Relaxed structures from a DFT study of these cases:
- bis(acetylacetonato)dioxomolybdenum adsorbed on a full inhibitor layer of (dimethylamino)trimethylsilane (bound by SiMe3(NMe2) + H* → SiC3H9* + C2H7N; 2.7 per nm²) on amorphous Al2O3 with 7.2 OH per nm²
- the reaction O-H* + MoO2(acac)2 → O-MoO2(acac)* + Hacac (MoO2(acac)2 = bis(acetylacetonato)dioxomolybdenum) at a full inhibitor layer of (dimethylamino)trimethylsilane (bound by SiMe3(NMe2) + H* → SiC3H9* + C2H7N; 2.7 per nm²) on amorphous Al2O3 with 7.2 OH per nm²
- the reaction O-[C3H9Si]* + MoO2(acac)2 → O-MoO(acac)2(O[C3H9Si])* (MoO2(acac)2 = bis(acetylacetonato)dioxomolybdenum) at a full inhibitor layer of (dimethylamino)trimethylsilane (bound by SiMe3(NMe2) + H* → SiC3H9* + C2H7N; 2.7 per nm²) on amorphous Al2O3 with 7.2 OH per nm²
- bis(acetylacetonato)dioxomolybdenum adsorbed on a full inhibitor layer of (dimethylamino)trimethylsilane (bound by SiMe3(NMe2) + H* → SiC3H9* + C2H7N; 2.7 per nm²), less one molecule per cell, on amorphous Al2O3 with 7.2 OH per nm²
- the reaction O-H* + MoO2(acac)2 → O-MoO2(acac)* + Hacac (MoO2(acac)2 = bis(acetylacetonato)dioxomolybdenum) at a full inhibitor layer of (dimethylamino)trimethylsilane (bound by SiMe3(NMe2) + H* → SiC3H9* + C2H7N; 2.7 per nm²), less one molecule per cell, on amorphous Al2O3 with 7.2 OH per nm²
- the reaction O-[C3H9Si]* + MoO2(acac)2 → O-MoO(acac)2(O[C3H9Si])* (MoO2(acac)2 = bis(acetylacetonato)dioxomolybdenum) at a full inhibitor layer of (dimethylamino)trimethylsilane (bound by SiMe3(NMe2) + H* → SiC3H9* + C2H7N; 2.7 per nm²), less one molecule per cell, on amorphous Al2O3 with 7.2 OH per nm²

They can include metastable forms and reference structures, such as a clean host or a free molecule. Learned potentials proposed many of the starting structures, and made any amorphous part.

A slab (Al36C19H52MoO67Si3), relaxed in r2SCAN+rVV10 with the first 52 atoms held:
178
Lattice="10.3634 0 0 -0.0736 10.699 0 0 0 32.5" pbc="T T F"
H 0.559 4.656 6
H 9.607 0.713 6.199
H 5.632 10.403 6.731
O 0.467 5.129 6.829
O 9.748 10.666 6.761
H 9.216 6.821 7.071
O 5.081 10.394 7.52
H 5.85 3.325 7.611
H 1.074 0.032 7.696
O 8.667 6.339 7.703
O 9.895 2.857 7.856
O 7.309 9.059 7.923
O 7.394 1.112 8.008
O 5.21 2.731 8.013
O 2.407 3.369 8.13
Al 9.449 4.684 8.081
Al 1.776 5.05 8.104
O 2.843 6.349 8.106
Al 8.641 10.293 8.097
O 1.708 0.529 8.281
Al 1.059 2.227 8.485
Al 5.694 1.061 8.626
O 7.882 4.029 8.639
O 9.609 8.793 8.656
Al 8.473 2.212 8.85
Al 5.698 9.097 8.78
Al 8.071 7.672 8.858
O 3.776 9.044 9.201
Al 3.864 3.176 9.336
O 0.419 4.942 9.326
O 9.387 0.712 9.424
Al 3.141 7.388 9.432
O 4.031 1.361 9.509
O 6.329 7.542 9.528
Al 2.936 10.63 9.5
O 5.972 10.427 9.972
Al 6.879 4.149 10.114
O 0.801 2.328 10.245
O 5.134 4.168 10.174
Al 10.305 8.272 10.16
O 1.593 7.613 10.329
O 9.011 7.104 10.36
O 7.605 2.534 10.503
O 2.728 4.054 10.619
Al 0.226 0.58 10.739
O 4.096 6.629 10.674
Al 0.954 4.024 10.781
O 1.936 10.629 10.955
O 7.274 5.504 11.122
Al 5.875 6.843 11.183
O 9.971 9.604 11.252
Al 4.009 4.947 11.604
Al 5.875 10.12 11.639
Al 8.89 5.923 11.699
O 10.062 4.55 11.949
Al 8.002 1.814 12.095
Al 2 7.281 12.083
O 9.721 1.304 12.207
O 6.372 8.459 12.194
O 4.381 10.542 12.501
O 6.867 0.548 12.593
O 2.477 5.651 12.563
O 5.24 5.968 12.61
O 0.294 7.453 12.678
Al 2.545 10.397 12.7
O 4.492 3.6 12.808
Al 10.095 9.15 12.9
O 2.754 8.532 13.079
O 7.599 3.113 13.181
O 2.293 1.439 13.301
O 8.631 5.936 13.503
O 0.886 10.237 13.543
Al 0.359 1.222 13.728
Al 3.5 2.549 13.791
Al 6.009 3.344 13.817
Al 9.702 4.348 13.823
Al 7.084 8.539 13.87
Al 5.365 0.242 14.032
O 8.831 8.62 13.964
Al 2.264 5.398 14.301
Al 5.155 6.154 14.31
O 0.211 2.887 14.36
Al 9.969 7.054 14.437
O 5.051 1.912 14.5
O 0.558 5.522 14.523
H 1.614 3.34 14.833
O 2.574 3.711 14.792
O 6.515 7.158 14.768
O 6.612 10.002 14.819
O 6.043 4.733 14.927
O 3.518 6.547 14.856
O 3.844 10.019 14.901
O 9.398 0.851 14.958
Al 2.866 8.325 14.953
Al 7.655 5.638 15.091
O 1.023 8.018 15.212
O 8.651 4.173 15.348
Al 8.077 0.006 15.742
Al 9.236 2.53 15.78
H 3.784 10.248 15.84
O 8.872 6.764 15.934
H 0.957 8.042 16.177
H 8.562 7.6 16.325
O 7.624 1.651 16.364
O 3.051 8.416 16.715
H 0.733 5.52 16.937
O 8.426 9.519 16.927
H 7.068 1.966 17.091
H 6.232 7.743 17.086
O 10.21 2.58 17.202
H 2.262 4.666 17.276
H 5.323 10.461 17.391
H 5.214 6.326 17.459
H 1.227 9.663 17.516
H 0.602 0.585 17.712
C 1.318 5.008 17.705
C 5.521 7.322 17.796
Si 4.033 8.433 18.003
C 0.58 10.281 18.141
H 3.895 0.227 18.211
C 4.643 10.202 18.212
Si 0.303 3.597 18.379
H 10.115 7.237 18.382
Si 9.24 9.567 18.355
H 8.526 4.843 18.535
H 1.562 5.723 18.492
O 6.221 2.95 18.71
H 6.027 7.186 18.754
H 8.456 7.268 18.933
C 9.402 7.812 18.977
H 1.068 10.366 19.117
H 5.209 10.369 19.13
H 8.203 0.915 19.247
H 2.149 2.161 19.241
C 9.162 4.295 19.235
O 4.002 4.374 19.229
H 3.044 6.753 19.504
C 3.147 7.84 19.546
C 8.303 10.597 19.609
C 1.28 2.659 19.677
H 8.563 3.486 19.657
H 2.156 8.278 19.677
H 7.329 10.166 19.851
Mo 5.308 3.617 19.985
H 9.439 4.981 20.04
H 9.758 7.792 20.012
H 0.656 1.898 20.156
H 1.644 3.348 20.444
O 6.279 5.311 20.411
H 3.743 8.063 20.435
O 4.433 1.915 20.545
H 8.874 10.674 20.54
H 2.741 10.615 20.591
H 7.236 7.68 20.681
H 4.224 10.116 21.368
C 3.414 0.046 21.493
O 6.783 2.859 21.452
C 6.911 5.721 21.462
C 3.838 1.47 21.599
C 6.944 7.206 21.616
H 5.927 7.539 21.843
O 4.459 4.245 21.953
C 7.514 3.484 22.261
C 7.516 4.889 22.383
H 7.614 7.521 22.413
H 2.777 10.417 22.363
H 9.36 2.501 22.471
C 3.593 2.207 22.743
C 3.894 3.578 22.855
C 8.465 2.665 23.08
H 8.101 5.341 23.172
H 8.03 1.692 23.299
H 3.083 1.718 23.559
H 2.77 5.093 23.819
H 8.764 3.171 23.997
C 3.505 4.332 24.094
H 4.379 4.858 24.481
H 3.089 3.687 24.865

A slab (Al36C19H52MoO67Si3), relaxed in r2SCAN+rVV10 with the first 52 atoms held:
178
Lattice="10.3634 0 0 -0.0736 10.699 0 0 0 32.5" pbc="T T F"
H 0.559 4.656 6
H 9.607 0.713 6.199
H 5.632 10.403 6.731
O 0.467 5.129 6.829
O 9.748 10.666 6.761
H 9.216 6.821 7.071
O 5.081 10.394 7.52
H 5.85 3.325 7.611
H 1.074 0.032 7.696
O 8.667 6.339 7.703
O 9.895 2.857 7.856
O 7.309 9.059 7.923
O 7.394 1.112 8.008
O 5.21 2.731 8.013
O 2.407 3.369 8.13
Al 9.449 4.684 8.081
Al 1.776 5.05 8.104
O 2.843 6.349 8.106
Al 8.641 10.293 8.097
O 1.708 0.529 8.281
Al 1.059 2.227 8.485
Al 5.694 1.061 8.626
O 7.882 4.029 8.639
O 9.609 8.793 8.656
Al 8.473 2.212 8.85
Al 5.698 9.097 8.78
Al 8.071 7.672 8.858
O 3.776 9.044 9.201
Al 3.864 3.176 9.336
O 0.419 4.942 9.326
O 9.387 0.712 9.424
Al 3.141 7.388 9.432
O 4.031 1.361 9.509
O 6.329 7.542 9.528
Al 2.936 10.63 9.5
O 5.972 10.427 9.972
Al 6.879 4.149 10.114
O 0.801 2.328 10.245
O 5.134 4.168 10.174
Al 10.305 8.272 10.16
O 1.593 7.613 10.329
O 9.011 7.104 10.36
O 7.605 2.534 10.503
O 2.728 4.054 10.619
Al 0.226 0.58 10.739
O 4.096 6.629 10.674
Al 0.954 4.024 10.781
O 1.936 10.629 10.955
O 7.274 5.504 11.122
Al 5.875 6.843 11.183
O 9.971 9.604 11.252
Al 4.009 4.947 11.604
Al 5.878 10.117 11.638
Al 8.89 5.924 11.701
O 10.062 4.551 11.95
Al 8.002 1.815 12.093
Al 1.998 7.28 12.083
O 9.72 1.303 12.207
O 6.372 8.457 12.199
O 4.381 10.544 12.49
O 6.864 0.553 12.587
O 2.476 5.652 12.565
O 5.24 5.971 12.614
O 0.291 7.448 12.679
Al 2.547 10.396 12.7
O 4.492 3.6 12.803
Al 10.094 9.146 12.901
O 2.753 8.531 13.077
O 7.6 3.118 13.176
O 2.294 1.438 13.298
O 8.626 5.932 13.505
O 0.884 10.235 13.542
Al 0.361 1.22 13.726
Al 3.501 2.549 13.786
Al 6.009 3.348 13.809
Al 9.698 4.343 13.822
Al 7.079 8.534 13.879
Al 5.366 0.248 14.02
O 8.828 8.615 13.963
Al 2.26 5.4 14.302
Al 5.151 6.157 14.316
O 0.214 2.886 14.352
Al 9.966 7.049 14.441
O 5.055 1.917 14.495
O 0.554 5.517 14.532
H 1.611 3.338 14.822
O 2.574 3.711 14.785
O 6.506 7.161 14.794
O 6.612 10.01 14.806
O 6.041 4.732 14.926
O 3.513 6.55 14.861
O 3.843 10.031 14.882
O 9.402 0.852 14.964
Al 2.868 8.333 14.953
Al 7.655 5.631 15.094
O 1.024 8.013 15.209
O 8.646 4.16 15.348
Al 8.01 10.688 15.736
Al 9.259 2.532 15.793
H 3.788 10.268 15.819
O 8.867 6.758 15.933
H 0.946 8.069 16.171
H 8.548 7.6 16.312
O 7.666 1.626 16.416
O 3.055 8.45 16.709
O 8.388 9.45 16.884
H 1.028 5.48 16.992
H 7.097 1.901 17.144
O 10.285 2.621 17.173
H 6.078 7.599 17.244
H 2.489 4.517 17.295
H 5.49 10.501 17.312
H 1.149 9.667 17.377
H 0.489 0.558 17.634
C 1.576 4.912 17.75
H 3.981 0.441 17.815
H 5.027 6.392 18.019
Si 3.97 8.648 18.032
C 0.516 10.251 18.047
C 4.677 10.392 18.038
C 5.388 7.424 18.074
H 10.06 7.13 18.297
Si 9.211 9.486 18.311
Si 0.486 3.525 18.39
H 1.881 5.615 18.53
H 8.777 4.843 18.667
C 9.412 7.736 18.933
H 2.332 1.976 19.012
H 8.454 7.214 18.996
H 5.957 7.527 19.004
H 1.056 10.333 18.991
H 5.078 10.663 19.018
H 8.212 0.812 19.292
O 6.146 2.808 19.25
C 9.405 4.243 19.331
H 1.999 7.917 19.375
C 1.494 2.442 19.538
C 2.949 8.41 19.592
C 8.247 10.461 19.579
H 8.773 3.445 19.727
H 7.243 10.054 19.727
H 0.88 1.637 19.946
H 9.857 7.75 19.933
H 2.731 9.361 20.085
H 9.696 4.887 20.167
H 3.501 7.789 20.3
H 1.922 3.002 20.371
H 8.756 10.441 20.547
H 1.912 5.409 20.676
Mo 5.729 2.826 20.899
O 4.129 4.015 20.907
O 4.915 1.363 21.154
O 6.688 4.804 21.186
H 8.008 6.936 21.26
C 3.867 5.153 21.472
O 7.54 2.3 21.578
C 2.412 5.434 21.646
C 6.204 5.874 21.635
H 10.124 2.842 21.716
C 4.824 6.061 21.873
C 7.162 6.986 21.942
H 6.69 7.967 21.894
H 2.241 6.402 22.111
H 9.79 1.195 22.194
H 1.968 4.641 22.253
H 4.493 6.999 22.294
C 9.682 2.234 22.51
C 8.237 2.58 22.628
H 7.545 6.839 22.957
O 5.484 3.247 23.081
H 10.221 2.395 23.441
C 7.727 3.143 23.784
C 6.356 3.413 23.971
H 8.407 3.319 24.604
H 5.453 4.922 25.152
C 5.869 3.922 25.297
H 5.054 3.286 25.646
H 6.656 3.961 26.047

A slab (Al36C19H52MoO67Si3), relaxed in r2SCAN+rVV10 with the first 52 atoms held:
178
Lattice="10.3634 0 0 -0.0736 10.699 0 0 0 32.5" pbc="T T F"
H 0.559 4.656 6
H 9.607 0.713 6.199
H 5.632 10.403 6.731
O 0.467 5.129 6.829
O 9.748 10.666 6.761
H 9.216 6.821 7.071
O 5.081 10.394 7.52
H 5.85 3.325 7.611
H 1.074 0.032 7.696
O 8.667 6.339 7.703
O 9.895 2.857 7.856
O 7.309 9.059 7.923
O 7.394 1.112 8.008
O 5.21 2.731 8.013
O 2.407 3.369 8.13
Al 9.449 4.684 8.081
Al 1.776 5.05 8.104
O 2.843 6.349 8.106
Al 8.641 10.293 8.097
O 1.708 0.529 8.281
Al 1.059 2.227 8.485
Al 5.694 1.061 8.626
O 7.882 4.029 8.639
O 9.609 8.793 8.656
Al 8.473 2.212 8.85
Al 5.698 9.097 8.78
Al 8.071 7.672 8.858
O 3.776 9.044 9.201
Al 3.864 3.176 9.336
O 0.419 4.942 9.326
O 9.387 0.712 9.424
Al 3.141 7.388 9.432
O 4.031 1.361 9.509
O 6.329 7.542 9.528
Al 2.936 10.63 9.5
O 5.972 10.427 9.972
Al 6.879 4.149 10.114
O 0.801 2.328 10.245
O 5.134 4.168 10.174
Al 10.305 8.272 10.16
O 1.593 7.613 10.329
O 9.011 7.104 10.36
O 7.605 2.534 10.503
O 2.728 4.054 10.619
Al 0.226 0.58 10.739
O 4.096 6.629 10.674
Al 0.954 4.024 10.781
O 1.936 10.629 10.955
O 7.274 5.504 11.122
Al 5.875 6.843 11.183
O 9.971 9.604 11.252
Al 4.009 4.947 11.604
Al 5.875 10.12 11.639
Al 8.89 5.924 11.699
O 10.062 4.55 11.949
Al 8.001 1.814 12.095
Al 2 7.281 12.083
O 9.72 1.303 12.206
O 6.372 8.46 12.195
O 4.381 10.543 12.501
O 6.866 0.548 12.593
O 2.477 5.651 12.564
O 5.241 5.968 12.61
O 0.294 7.453 12.679
Al 2.545 10.398 12.7
O 4.492 3.6 12.808
Al 10.095 9.151 12.901
O 2.754 8.532 13.079
O 7.599 3.114 13.18
O 2.293 1.44 13.3
O 8.631 5.936 13.503
O 0.886 10.237 13.543
Al 0.358 1.221 13.728
Al 3.5 2.549 13.791
Al 6.009 3.345 13.817
Al 9.702 4.349 13.822
Al 7.084 8.54 13.871
Al 5.365 0.244 14.031
O 8.831 8.619 13.965
Al 2.264 5.399 14.301
Al 5.156 6.155 14.31
O 0.209 2.887 14.357
Al 9.969 7.054 14.437
O 5.052 1.913 14.5
O 0.558 5.523 14.524
H 1.618 3.341 14.839
O 2.577 3.712 14.795
O 6.516 7.159 14.77
O 6.613 10.004 14.82
O 6.044 4.734 14.927
O 3.518 6.548 14.855
O 3.843 10.022 14.9
O 9.396 0.85 14.957
Al 2.867 8.326 14.953
Al 7.656 5.638 15.091
O 1.025 8.017 15.214
O 8.652 4.173 15.348
Al 8.076 0.008 15.745
Al 9.239 2.53 15.779
H 3.783 10.25 15.839
O 8.873 6.764 15.934
H 0.961 8.038 16.179
H 8.562 7.601 16.325
O 7.627 1.653 16.37
O 3.056 8.417 16.714
H 0.761 5.516 16.931
O 8.423 9.52 16.931
H 7.071 1.968 17.096
H 6.241 7.742 17.097
O 10.225 2.579 17.193
H 2.283 4.66 17.294
H 5.328 10.464 17.381
H 5.223 6.328 17.48
H 1.222 9.661 17.536
H 0.595 0.584 17.722
C 1.333 5.004 17.708
C 5.527 7.328 17.808
Si 4.037 8.439 18.004
H 3.897 0.233 18.195
C 4.646 10.21 18.203
C 0.571 10.282 18.156
Si 0.302 3.6 18.372
H 10.115 7.234 18.377
Si 9.233 9.562 18.362
H 8.526 4.85 18.48
H 1.566 5.72 18.497
O 6.204 2.957 18.737
H 6.029 7.202 18.77
H 8.456 7.257 18.93
C 9.4 7.805 18.975
H 1.054 10.371 19.134
H 5.209 10.385 19.121
C 9.148 4.304 19.195
H 8.188 0.901 19.273
H 2.139 2.173 19.266
O 3.985 4.366 19.297
H 3.04 6.761 19.494
C 3.147 7.847 19.542
H 8.539 3.497 19.606
C 8.285 10.577 19.62
C 1.259 2.664 19.687
H 2.156 8.287 19.673
H 7.308 10.142 19.845
Mo 5.307 3.613 20.029
H 9.408 4.993 20.003
H 9.757 7.782 20.009
H 0.631 1.895 20.149
O 6.272 5.31 20.444
H 3.741 8.062 20.435
H 1.605 3.351 20.465
O 4.454 1.899 20.583
H 2.768 10.587 20.592
H 8.845 10.639 20.559
H 7.272 7.68 20.7
H 4.249 10.101 21.38
C 3.43 0.019 21.501
O 6.833 2.858 21.458
C 6.935 5.722 21.475
C 3.841 1.444 21.623
C 6.963 7.206 21.631
H 5.942 7.542 21.839
O 4.486 4.206 22.016
C 7.595 3.487 22.234
H 9.469 2.536 22.34
C 7.582 4.893 22.368
H 7.621 7.521 22.438
H 2.788 10.376 22.364
C 3.579 2.173 22.768
C 3.899 3.537 22.902
C 8.603 2.681 22.996
H 8.194 5.348 23.134
H 8.198 1.698 23.231
H 3.062 1.676 23.576
H 8.942 3.188 23.898
H 2.865 5.105 23.889
C 3.522 4.274 24.155
H 4.423 4.708 24.593
H 3.027 3.637 24.885

A slab (Al36C9H38O61Si3), relaxed in r2SCAN+rVV10 with the first 52 atoms held:
147
Lattice="10.3634 0 0 -0.0736 10.699 0 0 0 27.5" pbc="T T F"
H 0.559 4.656 6
H 9.607 0.713 6.199
H 5.632 10.403 6.731
O 0.467 5.129 6.829
O 9.748 10.666 6.761
H 9.216 6.821 7.071
O 5.081 10.394 7.52
H 5.85 3.325 7.611
H 1.074 0.032 7.696
O 8.667 6.339 7.703
O 9.895 2.857 7.856
O 7.309 9.059 7.923
O 7.394 1.112 8.008
O 5.21 2.731 8.013
O 2.407 3.369 8.13
Al 9.449 4.684 8.081
Al 1.776 5.05 8.104
O 2.843 6.349 8.106
Al 8.641 10.293 8.097
O 1.708 0.529 8.281
Al 1.059 2.227 8.485
Al 5.694 1.061 8.626
O 7.882 4.029 8.639
O 9.609 8.793 8.656
Al 8.473 2.212 8.85
Al 5.698 9.097 8.78
Al 8.071 7.672 8.858
O 3.776 9.044 9.201
Al 3.864 3.176 9.336
O 0.419 4.942 9.326
O 9.387 0.712 9.424
Al 3.141 7.388 9.432
O 4.031 1.361 9.509
O 6.329 7.542 9.528
Al 2.936 10.63 9.5
O 5.972 10.427 9.972
Al 6.879 4.149 10.114
O 0.801 2.328 10.245
O 5.134 4.168 10.174
Al 10.305 8.272 10.16
O 1.593 7.613 10.329
O 9.011 7.104 10.36
O 7.605 2.534 10.503
O 2.728 4.054 10.619
Al 0.226 0.58 10.739
O 4.096 6.629 10.674
Al 0.954 4.024 10.781
O 1.936 10.629 10.955
O 7.274 5.504 11.122
Al 5.875 6.843 11.183
O 9.971 9.604 11.252
Al 4.009 4.947 11.604
Al 5.878 10.12 11.639
Al 8.889 5.925 11.7
O 10.065 4.553 11.953
Al 8.003 1.815 12.093
Al 2 7.282 12.085
O 9.724 1.308 12.205
O 6.372 8.455 12.19
O 4.382 10.544 12.498
O 6.87 0.549 12.59
O 2.475 5.65 12.565
O 5.241 5.968 12.612
O 0.293 7.454 12.683
Al 2.547 10.397 12.699
O 4.488 3.602 12.81
Al 10.096 9.152 12.902
O 2.757 8.53 13.081
O 7.595 3.115 13.174
O 2.292 1.445 13.298
O 8.631 5.944 13.504
O 0.889 10.239 13.536
Al 0.369 1.225 13.723
Al 3.497 2.552 13.795
Al 6.008 3.343 13.814
Al 9.706 4.355 13.825
Al 7.079 8.524 13.865
Al 5.361 0.24 14.032
O 8.826 8.63 13.967
Al 2.262 5.4 14.303
Al 5.15 6.151 14.313
O 0.21 2.889 14.364
Al 9.97 7.059 14.447
O 5.049 1.913 14.501
O 0.558 5.526 14.535
H 1.617 3.344 14.85
O 2.576 3.715 14.806
O 6.509 7.153 14.78
O 6.605 9.986 14.801
O 9.412 0.844 14.95
O 6.039 4.728 14.931
O 3.514 6.546 14.86
O 3.838 10.031 14.897
Al 2.866 8.329 14.958
Al 7.653 5.641 15.09
O 1.021 8.027 15.214
O 8.642 4.171 15.336
Al 8.021 10.665 15.7
Al 9.226 2.525 15.762
H 3.778 10.253 15.837
O 8.869 6.766 15.935
H 0.945 8.083 16.176
O 7.588 1.623 16.273
H 8.564 7.6 16.341
O 3.061 8.43 16.71
O 8.429 9.504 16.908
H 6.981 1.887 16.966
H 0.653 5.552 17.045
O 10.122 2.588 17.228
H 6.224 7.826 17.241
H 2.103 4.649 17.525
H 5.287 10.563 17.511
H 5.2 6.417 17.604
H 1.198 9.626 17.572
H 0.587 0.563 17.655
C 1.135 5.026 17.872
C 5.484 7.422 17.935
H 3.75 0.294 18.136
Si 3.968 8.514 18.052
C 0.55 10.288 18.149
H 8.269 4.884 18.292
C 4.52 10.305 18.251
Si 0.04 3.623 18.449
Si 9.19 9.621 18.372
H 9.802 7.211 18.502
H 1.324 5.744 18.672
H 5.958 7.319 18.915
H 8.29 1.085 19.082
C 8.777 4.315 19.076
C 9.253 7.919 19.128
H 1.027 10.435 19.122
H 4.954 10.494 19.235
H 8.254 7.508 19.281
H 8.11 3.513 19.405
C 8.3 0.071 19.487
H 1.845 2.29 19.514
H 2.985 6.884 19.626
C 3.012 7.974 19.565
H 1.983 8.335 19.566
H 7.195 10.435 19.611
C 0.902 2.731 19.849
H 8.922 4.989 19.924
H 9.752 7.95 20.1
H 0.286 1.927 20.256
H 8.755 0.121 20.48
H 3.497 8.338 20.475
H 1.13 3.423 20.664

A slab (Al36C9H38O61Si3), relaxed in r2SCAN+rVV10 with the first 52 atoms held:
147
Lattice="10.3634 0 0 -0.0736 10.699 0 0 0 27.5" pbc="T T F"
H 0.559 4.656 6
H 9.607 0.713 6.199
H 5.632 10.403 6.731
O 0.467 5.129 6.829
O 9.748 10.666 6.761
H 9.216 6.821 7.071
O 5.081 10.394 7.52
H 5.85 3.325 7.611
H 1.074 0.032 7.696
O 8.667 6.339 7.703
O 9.895 2.857 7.856
O 7.309 9.059 7.923
O 7.394 1.112 8.008
O 5.21 2.731 8.013
O 2.407 3.369 8.13
Al 9.449 4.684 8.081
Al 1.776 5.05 8.104
O 2.843 6.349 8.106
Al 8.641 10.293 8.097
O 1.708 0.529 8.281
Al 1.059 2.227 8.485
Al 5.694 1.061 8.626
O 7.882 4.029 8.639
O 9.609 8.793 8.656
Al 8.473 2.212 8.85
Al 5.698 9.097 8.78
Al 8.071 7.672 8.858
O 3.776 9.044 9.201
Al 3.864 3.176 9.336
O 0.419 4.942 9.326
O 9.387 0.712 9.424
Al 3.141 7.388 9.432
O 4.031 1.361 9.509
O 6.329 7.542 9.528
Al 2.936 10.63 9.5
O 5.972 10.427 9.972
Al 6.879 4.149 10.114
O 0.801 2.328 10.245
O 5.134 4.168 10.174
Al 10.305 8.272 10.16
O 1.593 7.613 10.329
O 9.011 7.104 10.36
O 7.605 2.534 10.503
O 2.728 4.054 10.619
Al 0.226 0.58 10.739
O 4.096 6.629 10.674
Al 0.954 4.024 10.781
O 1.936 10.629 10.955
O 7.274 5.504 11.122
Al 5.875 6.843 11.183
O 9.971 9.604 11.252
Al 4.009 4.947 11.604
Al 5.879 10.119 11.639
Al 8.89 5.925 11.7
O 10.065 4.554 11.953
Al 8.003 1.814 12.093
Al 1.999 7.282 12.085
O 9.723 1.308 12.205
O 6.372 8.454 12.19
O 4.383 10.542 12.497
O 6.871 0.548 12.59
O 2.475 5.651 12.566
O 5.24 5.968 12.613
O 0.293 7.454 12.684
Al 2.548 10.396 12.7
O 4.488 3.602 12.809
Al 10.096 9.152 12.902
O 2.756 8.531 13.081
O 7.594 3.114 13.174
O 2.293 1.445 13.298
O 8.631 5.944 13.504
O 0.89 10.239 13.536
Al 0.368 1.226 13.722
Al 3.498 2.553 13.795
Al 6.007 3.344 13.811
Al 9.707 4.356 13.826
Al 7.078 8.524 13.865
Al 5.362 0.242 14.031
O 8.826 8.63 13.968
Al 2.262 5.401 14.303
Al 5.149 6.152 14.314
O 0.21 2.89 14.363
Al 9.969 7.059 14.448
O 5.049 1.914 14.5
O 0.559 5.526 14.537
O 2.578 3.716 14.806
O 6.508 7.153 14.779
O 6.604 9.986 14.801
O 9.411 0.844 14.947
H 1.62 3.345 14.852
O 6.038 4.728 14.93
O 3.513 6.549 14.862
O 3.835 10.034 14.894
Al 2.863 8.331 14.958
Al 7.653 5.641 15.089
O 1.018 8.029 15.213
O 8.641 4.17 15.335
Al 8.022 10.663 15.699
Al 9.226 2.524 15.76
H 3.768 10.262 15.833
O 8.868 6.765 15.934
H 0.937 8.102 16.174
O 7.592 1.619 16.279
H 8.564 7.599 16.342
O 3.05 8.438 16.711
O 8.433 9.498 16.903
H 6.99 1.881 16.977
H 0.68 5.551 17.058
O 10.123 2.589 17.226
H 6.219 7.865 17.228
H 5.264 10.597 17.493
H 2.114 4.631 17.555
H 5.215 6.45 17.622
H 1.191 9.644 17.576
H 0.576 0.578 17.68
C 1.145 5.016 17.89
C 5.489 7.463 17.934
Si 3.962 8.54 18.049
H 3.718 0.317 18.101
C 0.54 10.297 18.161
C 4.495 10.339 18.232
H 8.275 4.908 18.257
Si 9.185 9.616 18.372
Si 0.028 3.623 18.45
H 9.826 7.214 18.498
H 1.331 5.731 18.694
H 5.972 7.382 18.911
C 8.758 4.326 19.047
H 8.237 1.061 19.085
C 9.263 7.912 19.121
H 1.016 10.431 19.137
H 4.921 10.548 19.216
H 8.268 7.487 19.267
H 8.075 3.528 19.351
C 8.271 0.045 19.487
H 1.806 2.285 19.554
H 2.998 6.906 19.625
C 3.023 7.996 19.57
H 1.995 8.358 19.586
H 7.174 10.384 19.607
C 0.856 2.726 19.867
H 8.888 4.989 19.906
H 9.755 7.948 20.098
H 0.229 1.92 20.256
H 8.721 0.104 20.482
H 3.523 8.356 20.474
H 1.063 3.414 20.691
